{"formula": "Zr2BeSiTe", "sg": "P-6m2", "case": "spin-orbit: if heavy", "xc": "the Boltzmann equation for a metal (on r2SCAN's electron-phonon coupling, with PBEsol's spin-orbit correction)", "r2SCAN electron-phonon resistivity at 300 K, SOC-corrected where applicable [μΩ-cm]": 23.28, "phonon-limited electrical resistivity at 300 K in the lowest-resistivity direction [μΩ-cm]": 22.89, "resistivity anisotropy ρ_max/ρ_min": 1.05, "r2SCAN electron mean free path at 300 K, including any spin-orbit correction [nm]": 17.6, "electron Drude lifetime τD at T = 300 K from r2SCAN, with spin–orbit correction if any [fs]": 31.8, "r2SCAN square-wire resistivity ρ (w = 8 nm, T = 300 K, any SOC correction included) [μΩ-cm]": 56.7}
{"formula": "fluorite-type copper dialuminide", "sg": "Fm-3m", "case": "spin-orbit: if heavy", "xc": "phonons alone in r2SCAN, at 300 K", "r2SCAN electron-phonon resistivity at 300 K, SOC-corrected where applicable [μΩ-cm]": 4.08, "r2SCAN electron mean free path at 300 K, including any spin-orbit correction [nm]": 23.8}
{"formula": "AsSiTi", "sg": "P4/nmm", "case": "spin-orbit: if heavy", "xc": "phonons alone in r2SCAN, at 300 K", "r2SCAN electron-phonon resistivity at 300 K, SOC-corrected where applicable [μΩ-cm]": 22.29, "r2SCAN electron mean free path at 300 K, including any spin-orbit correction [nm]": 7.5}
{"formula": "Al4CaLiZn3", "sg": "P4/mmm", "case": "spin-orbit: if heavy", "xc": "phonons alone in r2SCAN, at 300 K", "r2SCAN electron-phonon resistivity at 300 K, SOC-corrected where applicable [μΩ-cm]": 16.83, "r2SCAN electron mean free path at 300 K, including any spin-orbit correction [nm]": 10.9}
{"formula": "Mg2InB2", "sg": "P63/mmc", "case": "spin-orbit: if heavy", "xc": "phonons alone in r2SCAN, at 300 K", "r2SCAN electron-phonon resistivity at 300 K, SOC-corrected where applicable [μΩ-cm]": 10.70, "r2SCAN electron mean free path at 300 K, including any spin-orbit correction [nm]": 14.9}
{"formula": "In2NaSe2", "sg": "R-3m", "case": "spin-orbit: if heavy", "xc": "phonons alone in r2SCAN, at 300 K", "r2SCAN electron-phonon resistivity at 300 K, SOC-corrected where applicable [μΩ-cm]": 119.05, "r2SCAN electron mean free path at 300 K, including any spin-orbit correction [nm]": 4.1}
{"formula": "thorium monophosphide", "sg": "Fm-3m", "case": "spin-orbit: if heavy", "xc": "the Boltzmann equation for a metal (on r2SCAN's electron-phonon coupling, with PBEsol's spin-orbit correction)", "r2SCAN electron-phonon resistivity at 300 K, SOC-corrected where applicable [μΩ-cm]": 14.79, "electrical resistivity due to phonon scattering at 300 K in the direction of highest conductivity (r²SCAN plus any spin-orbit coupling correction) [μΩ-cm]": 14.79, "resistivity along the most resistive direction divided by that along the least resistive (r²SCAN, any spin-orbit correction included)": 1.00, "r2SCAN electron mean free path at 300 K, including any spin-orbit correction [nm]": 8.3, "electron Drude lifetime τD at T = 300 K from r2SCAN, with spin–orbit correction if any [fs]": 10.4, "300 K nanowire resistivity for a square cross section 8 nm on a side [μΩ-cm]": 24.4}
{"formula": "HfSiZr", "sg": "Fmmm", "case": "spin-orbit: if heavy", "xc": "the Boltzmann equation for a metal (on r2SCAN's electron-phonon coupling, with PBEsol's spin-orbit correction)", "r2SCAN electron-phonon resistivity at 300 K, SOC-corrected where applicable [μΩ-cm]": 23.28, "phonon-limited electrical resistivity at 300 K in the lowest-resistivity direction [μΩ-cm]": 14.18, "resistivity anisotropy ρ_max/ρ_min": 2.46, "r2SCAN electron mean free path at 300 K, including any spin-orbit correction [nm]": 9.7, "electron Drude lifetime τD at T = 300 K from r2SCAN, with spin–orbit correction if any [fs]": 17.9, "r2SCAN square-wire resistivity ρ (w = 8 nm, T = 300 K, any SOC correction included) [μΩ-cm]": 22.8}
{"formula": "YCo2Si2", "sg": "I4/mmm", "case": "spin-orbit: if heavy", "xc": "phonons alone in r2SCAN, at 300 K", "r2SCAN electron-phonon resistivity at 300 K, SOC-corrected where applicable [μΩ-cm]": 12.12, "r2SCAN electron mean free path at 300 K, including any spin-orbit correction [nm]": 13.1}
{"formula": "IrPtSc2", "sg": "P4/mmm", "case": "spin-orbit: if heavy", "xc": "the Boltzmann equation for a metal (on r2SCAN's electron-phonon coupling, with PBEsol's spin-orbit correction)", "r2SCAN electron-phonon resistivity at 300 K, SOC-corrected where applicable [μΩ-cm]": 12.68, "electrical resistivity due to phonon scattering at 300 K in the direction of highest conductivity (r²SCAN plus any spin-orbit coupling correction) [μΩ-cm]": 7.58, "resistivity along the most resistive direction divided by that along the least resistive (r²SCAN, any spin-orbit correction included)": 2.52, "r2SCAN electron mean free path at 300 K, including any spin-orbit correction [nm]": 10.2, "electron Drude lifetime τD at T = 300 K from r2SCAN, with spin–orbit correction if any [fs]": 12.5, "r2SCAN square-wire resistivity ρ (w = 8 nm, T = 300 K, any SOC correction included) [μΩ-cm]": 11.2}
{"formula": "AlB2MoTc", "sg": "Cmcm", "case": "spin-orbit: if heavy", "xc": "phonons alone in r2SCAN, at 300 K", "r2SCAN electron-phonon resistivity at 300 K, SOC-corrected where applicable [μΩ-cm]": 33.28, "r2SCAN electron mean free path at 300 K, including any spin-orbit correction [nm]": 7.5}
{"formula": "CrB-type GeY", "case": "spin-orbit: if heavy", "xc": "phonons alone in r2SCAN, at 300 K", "r2SCAN electron-phonon resistivity at 300 K, SOC-corrected where applicable [μΩ-cm]": 28.23, "r2SCAN electron mean free path at 300 K, including any spin-orbit correction [nm]": 7.5}
{"formula": "Hf3TlN", "sg": "Cmcm", "case": "spin-orbit: if heavy", "xc": "the Boltzmann equation for a metal (on r2SCAN's electron-phonon coupling, with PBEsol's spin-orbit correction)", "r2SCAN electron-phonon resistivity at 300 K, SOC-corrected where applicable [μΩ-cm]": 37.27, "phonon-limited electrical resistivity at 300 K in the lowest-resistivity direction [μΩ-cm]": 19.50, "resistivity anisotropy ρ_max/ρ_min": 5.41, "r2SCAN electron mean free path at 300 K, including any spin-orbit correction [nm]": 4.9, "electron Drude lifetime τD at T = 300 K from r2SCAN, with spin–orbit correction if any [fs]": 10.1, "r2SCAN square-wire resistivity ρ (w = 8 nm, T = 300 K, any SOC correction included) [μΩ-cm]": 26.4}
{"formula": "ordered Ta0.5Nb0.5Ge0.5Si1.5", "sg": "P4mm", "case": "spin-orbit: if heavy", "xc": "the Boltzmann equation for a metal (on r2SCAN's electron-phonon coupling, with PBEsol's spin-orbit correction)", "r2SCAN electron-phonon resistivity at 300 K, SOC-corrected where applicable [μΩ-cm]": 11.83, "electrical resistivity due to phonon scattering at 300 K in the direction of highest conductivity (r²SCAN plus any spin-orbit coupling correction) [μΩ-cm]": 10.66, "resistivity along the most resistive direction divided by that along the least resistive (r²SCAN, any spin-orbit correction included)": 1.42, "r2SCAN electron mean free path at 300 K, including any spin-orbit correction [nm]": 11.9, "electron Drude lifetime τD at T = 300 K from r2SCAN, with spin–orbit correction if any [fs]": 13.8, "r2SCAN square-wire resistivity ρ (w = 8 nm, T = 300 K, any SOC correction included) [μΩ-cm]": 27.4}
{"formula": "AlSiY2", "sg": "Amm2", "case": "spin-orbit: if heavy", "xc": "phonons alone in r2SCAN, at 300 K", "r2SCAN electron-phonon resistivity at 300 K, SOC-corrected where applicable [μΩ-cm]": 37.40, "r2SCAN electron mean free path at 300 K, including any spin-orbit correction [nm]": 5.6}
{"formula": "B2Pt3", "sg": "R-3c", "case": "spin-orbit: if heavy", "xc": "the Boltzmann equation for a metal (on r2SCAN's electron-phonon coupling, with PBEsol's spin-orbit correction)", "r2SCAN electron-phonon resistivity at 300 K, SOC-corrected where applicable [μΩ-cm]": 11.60, "electrical resistivity due to phonon scattering at 300 K in the direction of highest conductivity (r²SCAN plus any spin-orbit coupling correction) [μΩ-cm]": 10.06, "resistivity along the most resistive direction divided by that along the least resistive (r²SCAN, any spin-orbit correction included)": 1.25, "r2SCAN electron mean free path at 300 K, including any spin-orbit correction [nm]": 18.1, "electron mean free time in the Drude model at 300 K [fs]": 18.7, "r2SCAN square-wire resistivity ρ (w = 8 nm, T = 300 K, any SOC correction included) [μΩ-cm]": 32.6}
{"formula": "Mo3Ta", "sg": "Fm-3m", "case": "spin-orbit: if heavy", "xc": "the Boltzmann equation for a metal (on r2SCAN's electron-phonon coupling, with PBEsol's spin-orbit correction)", "r2SCAN electron-phonon resistivity at 300 K, SOC-corrected where applicable [μΩ-cm]": 6.33, "electrical resistivity due to phonon scattering at 300 K in the direction of highest conductivity (r²SCAN plus any spin-orbit coupling correction) [μΩ-cm]": 6.33, "resistivity along the most resistive direction divided by that along the least resistive (r²SCAN, any spin-orbit correction included)": 1.00, "r2SCAN electron mean free path at 300 K, including any spin-orbit correction [nm]": 14.4, "electron Drude lifetime τD at T = 300 K from r2SCAN, with spin–orbit correction if any [fs]": 15.3, "r2SCAN square-wire resistivity ρ (w = 8 nm, T = 300 K, any SOC correction included) [μΩ-cm]": 17.4}
{"formula": "dinickel germanide", "sg": "P-62m", "case": "spin-orbit: if heavy", "xc": "phonons alone in r2SCAN, at 300 K", "r2SCAN electron-phonon resistivity at 300 K, SOC-corrected where applicable [μΩ-cm]": 15.30, "r2SCAN electron mean free path at 300 K, including any spin-orbit correction [nm]": 11.0}
{"formula": "Ni2PdSn4", "sg": "R-3m", "case": "spin-orbit: if heavy", "xc": "the Boltzmann equation for a metal (on r2SCAN's electron-phonon coupling, with PBEsol's spin-orbit correction)", "r2SCAN electron-phonon resistivity at 300 K, SOC-corrected where applicable [μΩ-cm]": 7.97, "phonon-limited electrical resistivity at 300 K in the lowest-resistivity direction [μΩ-cm]": 6.17, "resistivity anisotropy ρ_max/ρ_min": 3.10, "r2SCAN electron mean free path at 300 K, including any spin-orbit correction [nm]": 15.7, "electron Drude lifetime τD at T = 300 K from r2SCAN, with spin–orbit correction if any [fs]": 16.2, "r2SCAN square-wire resistivity ρ (w = 8 nm, T = 300 K, any SOC correction included) [μΩ-cm]": 16.2}
{"formula": "InMg2N", "sg": "P-3m1", "case": "spin-orbit: if heavy", "xc": "phonons alone in r2SCAN, at 300 K", "r2SCAN electron-phonon resistivity at 300 K, SOC-corrected where applicable [μΩ-cm]": 22.93, "r2SCAN electron mean free path at 300 K, including any spin-orbit correction [nm]": 7.6}
{"formula": "CrB3", "sg": "R-3m", "case": "spin-orbit: if heavy", "xc": "phonons alone in r2SCAN, at 300 K", "r2SCAN electron-phonon resistivity at 300 K, SOC-corrected where applicable [μΩ-cm]": 11.33, "r2SCAN electron mean free path at 300 K, including any spin-orbit correction [nm]": 10.7}
{"formula": "Be3Ta", "sg": "R-3m", "case": "spin-orbit: if heavy", "xc": "the Boltzmann equation for a metal (on r2SCAN's electron-phonon coupling, with PBEsol's spin-orbit correction)", "r2SCAN electron-phonon resistivity at 300 K, SOC-corrected where applicable [μΩ-cm]": 22.96, "electrical resistivity due to phonon scattering at 300 K in the direction of highest conductivity (r²SCAN plus any spin-orbit coupling correction) [μΩ-cm]": 21.06, "resistivity along the most resistive direction divided by that along the least resistive (r²SCAN, any spin-orbit correction included)": 1.33, "r2SCAN electron mean free path at 300 K, including any spin-orbit correction [nm]": 8.9, "electron Drude lifetime τD at T = 300 K from r2SCAN, with spin–orbit correction if any [fs]": 17.5, "r2SCAN square-wire resistivity ρ (w = 8 nm, T = 300 K, any SOC correction included) [μΩ-cm]": 40.9}
{"formula": "Ag3Au4Pd5", "sg": "P-4m2", "case": "spin-orbit: if heavy", "xc": "the Boltzmann equation for a metal (on r2SCAN's electron-phonon coupling, with PBEsol's spin-orbit correction)", "r2SCAN electron-phonon resistivity at 300 K, SOC-corrected where applicable [μΩ-cm]": 3.83, "electrical resistivity due to phonon scattering at 300 K in the direction of highest conductivity (r²SCAN plus any spin-orbit coupling correction) [μΩ-cm]": 3.37, "resistivity along the most resistive direction divided by that along the least resistive (r²SCAN, any spin-orbit correction included)": 1.55, "r2SCAN electron mean free path at 300 K, including any spin-orbit correction [nm]": 60.6, "electron mean free time in the Drude model at 300 K [fs]": 73.4, "r2SCAN square-wire resistivity ρ (w = 8 nm, T = 300 K, any SOC correction included) [μΩ-cm]": 36.3}
{"formula": "MoN2Zr2", "sg": "P4/nmm", "case": "spin-orbit: if heavy", "xc": "phonons alone in r2SCAN, at 300 K", "r2SCAN electron-phonon resistivity at 300 K, SOC-corrected where applicable [μΩ-cm]": 14.53, "r2SCAN electron mean free path at 300 K, including any spin-orbit correction [nm]": 12.0}